Computed values

crystal & symmetry & case & method & remark & result \\
\hline
ReH7C2O5 & P-1 & - & r²SCAN+rVV10 & - & field gradient Vzz (Re) 23.8 ×10²¹ V/m²; field gradient's asymmetry (Re) 0.89; quadrupole coupling size (Re) 1116 MHz; highest NQR line (Re) 300 MHz \\
CrPdPt2 & P4/mmm, #123 & - & DFT-r2SCAN & - & volume 15 Å³ per atom \\
La3N2 & R-3m, #166 & - & r²SCAN+rVV10 & - & width of hyperbolic range 0.00 eV; mean interband ε2 from 800 to 2500 nm 19 \\
LaBi2O6 & P-31m, #162 & - & DFT-r2SCAN & - & permittivity at 633 nm (ε1) 4.7; permittivity at 633 nm (ε2) 0.03 \\
ScHfZn & I4mm, #107 & - & DFT-r2SCAN & - & absorption of a small sphere in water (400 to 700 nm) 15 μm²/μm³; absorption of a small sphere in water (700 to 1350 nm) 6.0 μm²/μm³ \\
Ca2Au3Al4Sn & P-4m2, #115 & - & DFT-r2SCAN & - & electrons per atom (filled shells, Sn 5p) 3.0; band centre from the Fermi level (filled shells, Sn 5p) -3.76 eV \\
Tm2CuB4O10 & P21/c, #14 & - & r²SCAN shifted to the HSE06 gap & 4f levels left out & onset of direct absorption at 1 per μm 3.97 eV; calculated onset above band gap 0.11 eV; onset of direct absorption at 10 per μm 5.04 eV; direct absorption at 589 nm 0.00 per μm; efficiency of an ideal solar cell 0.5 μm thick by direct absorption 0.0 % \\
Sr2PtCu3As4 & P-4m2, #115 & - & DFT-r2SCAN & - & formation energy -0.6 eV per atom \\
Ti4Rh2Pd3 & C2/m & - & DFT-r2SCAN & - & mean Bader charge (Ti) 1.41 e; mean Bader charge (Rh) -1.24 e; mean Bader charge (Pd) -1.05 e \\
DyRuGa3 & Pm-3m, #221 & - & DFT-r2SCAN & - & electrons per atom (filled shells, Dy 5d) 2.4; band centre from the Fermi level (filled shells, Dy 5d) -2.73 eV; electrons per atom (filled shells, Ru 4d) 7.4; band centre from the Fermi level (filled shells, Ru 4d) -2.09 eV; electrons per atom (filled shells, Ga 4s) 1.0; band centre from the Fermi level (filled shells, Ga 4s) -6.63 eV \\
CsSrSbSe4 & P21/m, #11 & 121Sb Mössbauer effect & r²SCAN+rVV10 & - & isomer shift against InSb (Sb) 1.85 mm/s; quadrupole coupling (Sb) -0.57 mm/s; field gradient Vzz (Sb) 1.30 ×10²¹ V/m²; field gradient's asymmetry (Sb) 0.88 \\
Pd5P2 & C2/c & - & DFT-r2SCAN & - & nearest neighbours (Pd–P) 2.31 Å \\
RbTl3Np2Se6 & C2/m & - & r²SCAN+rVV10 shifted to the HSE06 gap & - & calculated onset above band gap 0.25 eV; onset of direct absorption at 10 per μm 2.48 eV; direct absorption at 589 nm 6.9 per μm; efficiency of an ideal solar cell 0.5 μm thick by direct absorption 25.6 % \\
TlGdMnSe3 & Cmcm, #63 & 155Gd Mössbauer effect & r²SCAN+rVV10 & - & isomer shift against a source in SmPd3 (Gd) 0.52 mm/s; quadrupole coupling (Gd) 3.06 mm/s; field gradient Vzz (Gd) 6.95 ×10²¹ V/m²; field gradient's asymmetry (Gd) 0.37 \\
Mg3CrRh4 & P4/mmm, #123 & - & DFT-r2SCAN & metallic, and in good metals electrons carry most of the heat & bulk over shear modulus 1.96; longitudinal sound speed 5.55 km/s; transverse sound speed 3.06 km/s; mean sound speed 3.41 km/s; Debye temperature 417 K; minimum lattice thermal conductivity 1.1 W/(m K) \\
Na3VSiO4(BO3) & P21/m, #11 & - & r²SCAN+U & - & distance to the next valence band of its spin 0.00 eV \\
Rb2Ni3InF12 & R-3m, #166 & - & r²SCAN+U & - & spin polarisation of current 100 % \\
ScTaAg & P4/nmm, #129 & - & DFT-r2SCAN & - & interband ε2 (3 eV) 14; interband ε2 (5 eV) 8.8 \\
NaTlI2 & R-3m & - & r²SCAN+rVV10 & - & calculated least direct gap 3.16 eV; calculated band gap with spin-orbit coupling 2.61 eV \\
LaZrRh & P4/nmm, #129 & - & DFT-r2SCAN & - & resistivity times mean free path along worst axis 12.2 ×10⁻¹⁶ Ω m² \\
Mg2Sn5 & P4/mbm, #127 & - & DFT-r2SCAN & - & nearest neighbours (Mg–Sn) 3.08 Å \\
Eu2Tl3In & P3m1, #156 & - & DFT-r2SCAN & - & mean Bader basin volume (Eu) 23.1 Å³; mean Bader basin volume (Tl) 33.4 Å³; mean Bader basin volume (In) 30.9 Å³ \\
Ba4AsSe3 & Pm-3m, #221 & - & r²SCAN+rVV10 & - & bulk modulus 39 GPa \\
Cs4Mn2PdF12 & I41/amd, #141 & - & r²SCAN+U & - & mean Bader basin volume (Cs) 33.0 Å³; mean Bader basin volume (Mn) 7.9 Å³; mean Bader basin volume (Pd) 16.8 Å³; mean Bader basin volume (F) 15.0 Å³ \\